Calculated properties

Co4AgSn5 (space group P4/mmm, tetragonal) by PET-OMat-S (machine-learned potential) -> E_f 0.13 eV per atom
Y3Sc3AsTe5 (space group Cm) by HSE -> E_f -1.48 eV per atom
FeAlPb (space group I4mm) by SCAN -> E_f 0.29 eV per atom
SrInAlSe4 (space group P4/nbm, tetragonal) by HSE -> E_f -1.30 eV per atom
Na2MnTeO6 (space group R3, rhombohedral), ferromagnetic by LAK (remark: doubtful: it includes the strain energy of another functional's geometry) -> E_f -1.85 eV per atom
ordered Hg0.6Cd0.4Te (space group R-3m, rhombohedral) by PET-OMAD-S (machine-learned potential) -> E_f -0.14 eV per atom
Pd4AuIn (space group C2/m, monoclinic) by r²SCAN -> E_f -0.35 eV per atom
anti-CdCl2-type Cs2O by SCAN -> E_f -1.16 eV per atom; vs experiment: formation enthalpy -82.1 kcal/mol (298 K)
PbHg3S4 (space group P-43m, cubic) by GGA-PBEsol -> E_f -0.18 eV per atom
TiNiAl2 (space group P4/mmm, tetragonal) by MS-PBEl -> E_f -0.58 eV per atom
PdLi8 (space group I4/mmm, tetragonal) by LDA (remark: doubtful: it includes the strain energy of another functional's geometry) -> E_f -0.12 eV per atom
MoCoGaC (space group P-3m1) by RPA@r2SCAN -> E_f -0.04 eV per atom